According to PBEsol on HSE06 geometries, a complex of a B substitutional and Mn in an interstitial position in Si (charge +1, spin 5/2, about C3v symmetry, nucleus: Mn with 1 B at 2.21 Å and 9 Si at 2.48 to 2.82 Å, part of the defect and with the most spin) (remark: not checked against measurements) has a nuclear quadrupole coupling constant of ⁵⁵Mn of -14.0 MHz. At the HSE level, Mn on Si's site in beta-Si3N4 (P63/m) (charge -1, spin 2, about Cs symmetry, nucleus: Mn with 4 N at 1.85 to 1.93 Å, part of the defect and with the most spin) (remark: not checked against measurements; the sign means little, as η is near 1) shows a nuclear quadrupole coupling constant of ⁵⁵Mn of 89.9 MHz and a η of 0.97.